According to DFT (r2SCAN), tetragonal Al4 Co2 Ni1 in I4/mmm has a D_calc of 5.20 g/cm^3, an E_compound − E_competing phases of 96 meV atom⁻¹, an E_coh of 4.52 eV per atom and a density of states at the Fermi level of 0.43 per eV per atom.
At the DFT (r2SCAN) level, orthorhombic Co2 Cr1 Nb1 in Cmcm shows a D_calc of 8.26 g/cm^3, an E_compound − E_competing phases of 43 meV atom⁻¹, an E_coh of 4.86 eV per atom and a density of states at the Fermi level of 0.65 per eV per atom.
According to DFT (r2SCAN), orthorhombic Au3 Ni2 Y1 in Pca2_1 has a D_calc of 13.34 g/cm^3, an E_compound − E_competing phases of 68 meV atom⁻¹, an E_coh of 4.39 eV per atom and a density of states at the Fermi level of 0.35 per eV per atom.
According to DFT (r2SCAN), rhombohedral Be3 N4 W1 Zn1 in R3m has a D_calc of 7.27 g/cm^3 and an E_coh of 5.28 eV per atom.